First-principles data

crystal & symmetry & system & functional & remark & result \\
\hline
zinc-blende GaP & - & Ga-site Pd, total spin moment of 3 μB in the 0 charge state and 2 μB in the -1 charge state & hybrid DFT (HSE06) & the spin is unsure & transition level above valence band (0/-1) 0.78 eV; transition level below conduction band (0/-1) 1.48 eV \\
zinc-blende BAs & - & As-on-B antisite, total spin moment of 1 μB in the +1 charge state and 0 μB in the 0 charge state & hybrid DFT (HSE06) & - & transition level above valence band (+1/0) 1.29 eV; transition level below conduction band (+1/0) 0.53 eV \\
cubic Y2O3 & Ia-3 & interstitial Ni & r2SCAN with HSE06 band edges & a lower state may be missing; less sure for a partly filled d or f shell; the carriers may be the host's own; a charge may not be stable; the host's gap may be too narrow & transition level above valence band (+3/+2) 0.61 eV; transition level below conduction band (+3/+2) 5.04 eV; transition level above valence band (0/-1) 5.25 eV; transition level below conduction band (0/-1) 0.41 eV \\
α-Al2O3 & R-3c & Al-site Mo, total spin moment of 3 μB in the 0 charge state and 2 μB in the -1 charge state & HISS & this method missed its lab check & transition level above valence band (0/-1) 7.35 eV; transition level below conduction band (0/-1) 2.10 eV \\
ordered Ge0.25Si0.75 & P-4m2 & Si-site Mg, ordered alloy, Wyckoff position 2g with 2 Si and 2 Ge neighbors at an average distance of 2.38 Å & G0W0 from r2SCAN + r2SCAN relaxation energies & a charge may not be stable; not converged with the cell's size; not checked against measurements & transition level above valence band (-1/-2) 0.76 eV \\
zincite (ZnO) & - & Zn-site Ir, total spin moment of 2 μB in the +1 charge state and 3 μB in the 0 charge state & DD-r2SCAN & - & transition level above valence band (+1/0) 2.56 eV; transition level below conduction band (+1/0) 0.79 eV \\
an extra Sn atom in amorphous Zr2Al2O7 & - & mean over cells' lowest sites & r2SCAN+rVV10 on r2SCAN geometries & not checked against measurements; a learned potential made the glass & transition level above valence band (+4/+2) 1.91 eV \\
alpha-quartz SiO2 & P3221 & Zr on Si's site next to interstitial Li, net spin 1 μB at charge 0 and 0 μB at charge -1 & HISS & this method missed its lab check & transition level above valence band (0/-1) 7.30 eV; transition level below conduction band (0/-1) 1.67 eV \\
α-Ga2O3 & - & interstitial Ar atom & r2SCAN with HSE06 band edges & the carriers may be the host's own; a lower state may be missing; an unsure finite-size correction; the host's gap may be too narrow; the carriers probably lie mostly on the host's atoms & transition level above valence band (+3/+2) 1.26 eV; transition level below conduction band (+3/+2) 3.38 eV \\
ordered In0.25Al0.75P & P-43m & P-site S, ordered phase of the alloy & r2SCAN with HSE06 band edges + a hydrogenic model with r2SCAN's band mass & the host's gap may be too narrow; this method missed its lab check & transition level above valence band (+1/0) 2.32 eV; transition level below conduction band (+1/0) 0.08 eV \\
1T-HfS2 & - & Hf-site Cu & DD-RSH-CAM & less sure for a partly filled d or f shell; a lower state may be missing; a charge may not be stable; this method missed its lab check & transition level above valence band (-1/-2) 0.47 eV; transition level below conduction band (-1/-2) 1.60 eV \\
ordered Hf0.5Zr0.5O2 & Pc & complex of an O-site vacancy and Hf-site W, chemically ordered alloy, most stable configuration at every charge state & DD-r2SCAN & the spin is unsure; its two charges lie on unlike sites or axes; not checked against measurements & transition level above valence band (+3/+2) 3.58 eV; pressure coefficient of the transition level's height above the valence band (+3/+2) -20 meV/GPa; pressure coefficient of the transition level's depth below the conduction band (+3/+2) 34 meV/GPa \\